Calculated properties

| compound | symmetry | system | functional | remark | surface energy [J/m²] | observed |
|---|---|---|---|---|---|---|
| IrRh2CoAl4 | R-3m | (11-20) surface, 4.2 Å thin film | DFT (PBEsol) | - | 2.33 | - |
| CsPO2H2 | Pnma | (100) surface, 12.7 Å thin film | DFT (PBEsol) | - | 0.14 | - |
| Ag6Al | R-3 | (11-20) surface, 3.8 Å thin film | DFT (r2SCAN) | - | 1.08 | - |
| Nb3Al2 | P4/mbm | (100) surface, 10.4 Å thin film | r2SCAN+SOC | doubtful: it includes the strain energy of another functional's geometry | 2.64 | - |
| Pb7Se6Te | C2/m | (001) surface, 9.6 Å thin film | PET-OMAD-S (machine-learned potential) | - | 0.33 | - |
| Mg3Sc4Hf | P4/mmm | (110) surface, 11.4 Å thin film | PET-MAD-S 1.6 (machine-learned potential) | - | 1.18 | - |
| palladium (Pd) | R-3m | (0001) surface, 6.8 Å thin film | MS1 | - | 1.41 | Pd (fcc, Fm-3m): mean surface energy = 2.1 J/m² |
| TaRh6Pt5 | Cmmm | (010) surface, 17.4 Å thin film | DFT (r2SCAN) | - | 2.18 | - |
| BiGaO3 | Pmc21 | (010) surface, 11.8 Å thin film | hybrid DFT (HSE06) | - | 0.98 | - |
| Mg3Sc4Ru | P4/mmm | (110) surface, 4.5 Å film | DFT (r2SCAN) | - | 1.21 | - |
| strontium hexafluorogermanate (SrGeF6) | R-3m | (11-20) surface, 10.7 Å thin film | optB88-vdW | - | 0.46 | - |
| Hf4RhCu | P4/mmm | (110) surface, 9.0 Å thin film | DFT (r2SCAN) | - | 1.95 | - |